CHCCHCHCHC adsorbed on N/Ti-terminated TiN(100) was studied in optB88-vdW//rev-vdW-DF2 (remark: the same calculation in rev-vdW-DF2 missed its lab check), where its formation energy ΔEf with respect to gaseous CH4 and H2 equals 9.03 eV.
Within optB88-vdW//rev-vdW-DF2, NH-precovered Rh(211) (9.4 NH per nm²) with adsorbed NH2 (1.07 nm² cell) (remark: the same calculation in rev-vdW-DF2 missed its lab check on clean surfaces) is found to have a formation energy ΔEf with respect to gaseous NH3 and H2 of -0.12 eV and a change in adsorption energy relative to the clean surface (positive = weaker binding) of 0.88 eV.
Within DD-PBE0, H at an interstitial site in amorphous Ga-Sn oxide (Ga:Sn = 1:1 at. ratio) (mean over sites, Fermi level at the conduction band minimum, against ½H2) (remark: a learned potential made the glass; not checked against measurements) is found to have a defect formation energy, q = +1 of -0.48 eV and a formation energy in charge state -1 (hydride configurations only for charge -1) of 0.77 eV.
Within HSE06, interstitial F near the a-Al2O3/a-InGaZn4O7 interface (3.7 Å into the amorphous Al2O3 from interface 1, bonded to 1 Al at charge +1, bonded to 2 Al at charge -1, Fermi level at the VBM of amorphous InGaZn4O7, against F2 molecules) (remark: one site in one model; includes a wider rearrangement of the stack; the defect moves or rebonds away from this site; its depth differs with its charge; not checked against measurements) is found to have a formation energy (q = +1) of -2.06 eV.
COOH adsorbed on the (0001) face of ruthenium with an existing adlayer of 2.5 acac/nm² (1.59 nm² cell, acac: acetylacetonate) was studied in RPBE//rev-vdW-DF2 (remark: the same calculation in rev-vdW-DF2 missed its lab check on clean surfaces), where its E_form (ref. H2O(g), CH4(g), H2(g)) equals 1.62 eV.
A neutral Si-site vacancy in TiSi2 in Cmcm was studied in PBEsol on r2SCAN geometries (remark: not checked against measurements), where its formation energy referenced to bulk Si equals 1.14 eV.
Within HISS, La on Si's site near the interface of SiO2 on Si0.75Ge0.25(001) strained to Si (1.7 Å into the amorphous SiO2 from interface 1, at a site bonded to 4 O, Fermi level at the VBM of Si0.75Ge0.25, against double hcp La and Si) (remark: one site in one model; a hybrid's energy for a metal is a doubtful reference; not checked against measurements) is found to have a formation energy (q = -1) of 0.71 eV.
Within RPBE//rev-vdW-DF2, atomic H adsorbed on Si-terminated tetragonal WSi2(112) precovered with 9.6 CO per nm² (1.24 nm² cell) (remark: the same calculation in rev-vdW-DF2 missed its lab check on clean surfaces; the surface itself rearranges; the layer rearranges into a lower form than its reference; the search may have missed a lower arrangement of the layer; may include a further rebuilding of the surface; the layer is metastable) is found to have a formation energy relative to H2(g) of 1.55 eV and a change in adsorption energy relative to the clean surface (positive = weaker binding) of 2.08 eV.
Within r2SCAN+rVV10, a near-interfacial H_i defect in the a-Al2O3/single-layer MoS2 heterostructure (0.1 Å into the monolayer MoS2 from interface 2, bonded to 1 O at charge +1, bonded to 1 Al at charge -1, Fermi level at the VBM of monolayer MoS2, against H2 molecules) (remark: one site in one model; not checked against measurements) is found to have a formation energy (q = -1) of 3.12 eV.
Within r2SCAN+rVV10//rev-vdW-DF2, SiCl adsorbed on Si-terminated Mo3Si(110) precovered with 14.8 F per nm² (1.35 nm² cell) (remark: the same calculation in rev-vdW-DF2 missed its lab check on clean surfaces; the surface itself rearranges; the layer rearranges into a higher form than its reference, and a lower one may exist; the layer has a lower arrangement that the search missed; may include a further rebuilding of the surface) is found to have an E_form (ref. SiH4(g), HCl(g), H2(g)) of -0.67 eV.
substitutional Zn on an Hf site near the amorphous HfO2/amorphous InGa3Zn2O8 interface (1.3 Å into the amorphous HfO2 from interface 2, at a site bonded to 6 O, Fermi level at the VBM of amorphous InGa3Zn2O8, against hcp Zn and hcp Hf) was studied in HSE06 (remark: one site in one model; a broken-symmetry spin state; a hybrid's energy for a metal is a doubtful reference; not checked against measurements), where its formation energy (q = +1) equals 9.21 eV.
Zr(CH3O) at Al-terminated ZrAl3(110) (D0₂₃ phase) was studied in rev-vdW-DF2 (remark: this method missed its lab check), where its formation energy relative to Zr(s), CH4(g), H2O(g) and H2(g) equals -0.57 eV.
Within optB88-vdW//rev-vdW-DF2, Al(Me-amd) adsorbed on Al/Cu-terminated θ-CuAl2(101) (Me-amd: N,N'-dimethylacetamidinate) (remark: the same calculation in rev-vdW-DF2 missed its lab check) is found to have a formation energy relative to Al(s), CH4(g), NH3(g) and H2(g) of 2.53 eV.
Within HSE06, H interstitial near the GeO2–Ge(001) interface (0.1 Å into the Ge from interface 2, bonded to 1 O at charge +1, bonded to 1 O at charge -1, Fermi level at the VBM of Ge, against H2 molecules) (remark: one site in one model; not checked against measurements) is found to have a formation energy (q = +1) of -0.07 eV.
Within r2SCAN, the Si vacancy near the interface of a SiO2 layer on 4H-SiC(1-100) (2.1 Å into the 4H-SiC from interface 2, at a site bonded to 4 C, Fermi level at the VBM of 4H-SiC, against Si) (remark: one site in one model; not checked against measurements) is found to have a formation energy (q = -1) of 8.57 eV, a formation energy (q = -2) of 10.83 eV and a formation energy (q = -3) of 13.62 eV.
F at an interstitial site in amorphous In-Ga oxide (In:Ga = 1:5 at. ratio) (at a site where it rests at charge -1 as a fluoride ion, with F bonded to Ga at 2.08 Å, Ga at 2.09 Å, Fermi level at the conduction band minimum, against ½F2) was studied in DD-PBE0 (remark: a learned potential made the glass; not checked against measurements; one site in one model; includes a lasting rearrangement of the glass), where its defect formation energy, q = -1 equals -3.98 eV.